When ZnGa2HfN4 (space group I-42m) is calculated with PET-OMat-S (machine-learned potential), the ΔH_f is -0.7 eV atom⁻¹.

When AgInGe2O6 (space group R3) is calculated with DFT-PBEsol, the ΔH_f is -1.3 eV atom⁻¹.

We ran rVV10 on CrAu3 (space group Pm-3m) and found that its ΔH_f is 0.1 eV atom⁻¹.

When Pb2Sb2O7 (space group Imma) is calculated with DFT-HSE06, the ΔH_f is -1.3 eV atom⁻¹.